Simulation summary

Compound	Symmetry	Case	Theory	Result
ZrTiGeSi₃	C2, #5	(100) slab, d_slab = 8.7 Å	PBE	vacuum work function 3.75 eV
MgCdZnO₃ (magnesium cadmium zinc oxide)	P3m1, #156	(11-20) slab, d_slab = 6.7 Å	HSE06@PBE	E_vac − E_VBM 6.89 eV